{"compound": "clean, distorted cubic TaN(100) surface", "system": "surface Ta atom (bonded to 5 N, and to F of the adsorbate; 0.7 Å below the adsorbate-free surface's top heavy atom; one of 3 alike) beside reacted MoF6 (split into F5Mo (on N and Ta) and F (on Ta)), coverage 0.65 per nm²", "method": "r²SCAN+rVV10", "remark": "the thin slab distorts; the surface is metastable, as it has a lower form; other products may be lower", "shortest bond length Ta-N [Å]": 2.21, "longest bond length Ta-N [Å]": 2.29, "bond length Ta-F (to the adsorbate) [Å]": 1.97}
{"compound": "4H-carborundum", "system": "Cu replacing C (CuC), 4H polytype, quasi-cubic (k) C site, charge +3, Cu relaxed off the site", "method": "HSE06 hybrid DFT", "remark": "from a small supercell, whose images affect the defect strongly", "distance from Cu to Si (the nearest Si among the neighbors of Cu and of its starting site) [Å]": 2.28, "stretching force constant between Cu and Si (the nearest Si among the neighbors of Cu and of its starting site) [eV/Å²]": 6.9, "distance from Cu to Si (the 2nd to 4th nearest Si among the neighbors of Cu and of its starting site) [Å]": 2.32, "stretching force constant between Cu and Si (the 2nd to 4th nearest Si among the neighbors of Cu and of its starting site) [eV/Å²]": 5.5}
{"compound": "Al(CH3)2Cl* → Al(CH3)Cl* + CH3* on Al-terminated θ-CuAl2(001)", "method": "rev-vdW-DF2", "remark": "this method missed its lab check", "activation barrier from the adsorbed reactant [eV]": 0.34, "energy of the transition state relative to the gas-phase reactant [eV]": -0.98}
{"compound": "ligand-exchange pathway from MoO2Cl2 + Al(CH3)3 to MoO2(CH3)Cl + Al(CH3)2Cl in the gas phase", "method": "transition-state theory with Eckart tunneling on r²SCAN-D4//ωB97X-D3(BJ)", "remark": "not checked against measurements; overstated, as the saddle lies below the reactants", "log10 of the rate constant in cm³ molecule⁻¹ s⁻¹ (100 °C, high-pressure limit)": -9.8, "log10 of the rate constant in cm³ molecule⁻¹ s⁻¹ (200 °C, high-pressure limit)": -10.8, "log10 of the rate constant in cm³ molecule⁻¹ s⁻¹ (300 °C, high-pressure limit)": -11.5, "log10 of the rate constant in cm³ molecule⁻¹ s⁻¹ (400 °C, high-pressure limit)": -11.9}
{"compound": "Ag_4 cluster on the clean NiAl(110) surface", "system": "lowest form found, unreacted with the surface", "method": "r²SCAN+rVV10", "remark": "this method missed its lab check; a larger cell may hold a lower, longer shape", "binding energy per atom against isolated adatoms (positive if bound) [eV]": 0.06, "energy to detach one atom as an isolated adatom [eV]": 0.06, "energy per atom relative to the bulk metal [eV]": 0.26, "binding energy per atom against free atoms (positive if bound) [eV]": 2.91, "energy to split into adsorbed clusters of 2 and 2 atoms [eV]": 0.08}
{"compound": "Ru(CH3NC(CH3)NCH2)(Me-amd) adsorbed on Al-terminated RuAl(100)", "system": "Me-amd: N,N'-dimethylacetamidinate", "method": "rev-vdW-DF2", "shortest bond from adsorbate Ru to surface Al [Å]": 2.48, "shortest bond from adsorbate C to surface Al [Å]": 2.43, "shortest bond from adsorbate N to surface Al [Å]": 1.97, "longest Ru-C bond length within the adsorbate [Å]": 2.13, "longest C-N bond length within the adsorbate [Å]": 1.47, "longest C-C bond length within the adsorbate [Å]": 1.51}
{"compound": "initially bare AlN(10-10), after adsorbing 9.7 HCl per nm²", "system": "0.93 nm² cell", "method": "r²SCAN+rVV10", "remark": "a rebuilt layer, which a real surface needn't reach; from a provisional projection", "mean Cl-Al ICOHP (added Cl bonded to 1 Al) [eV]": -6.60, "mean Cl-Al bond order ICOBI (added Cl bonded to 1 Al)": 0.80}
{"compound": "reaction AlH(N(CH3)3)* → Al(N(CH3)3)* + H* on Al-terminated Al3Ta(110)", "method": "optB88-vdW//rev-vdW-DF2", "remark": "the same calculation in rev-vdW-DF2 missed its lab check; the saddle has no imaginary mode on a rigid slab; the top lies below the separated reactants or products", "activation barrier from the adsorbed reactant [eV]": 0.45}